At the r2SCAN meta-GGA level, a Si dangling-bond trap with three C back-bonds near the nitridated SiO2/4H-SiC interface on the polar faces (0.7 Å into the 4H-SiC from interface 1, the Si face, (0001), of 4H-SiC against nitrided SiO2, total charge 0, reaction: Si-H → bare Si + H in a nearby bond) (remark: one path at one site in one model; the bonds that change differ from those named; only H's modes are counted, with one too many at the saddle; the same calculation in HSE06 missed its lab check) shows a ZPE correction to the forward barrier (H) of 0.036 eV, a zero-point correction to the forward migration or reaction barrier for ²H of 0.026 eV, a zero-point contribution to the barrier of the back reaction with hydrogen of -0.005 eV, a zero-point contribution to the barrier of the back reaction with deuterium of -0.004 eV, a ZPE correction to the reaction energy (H) of 0.042 eV and a zero-point energy correction to the reaction energy, with deuterium of 0.030 eV.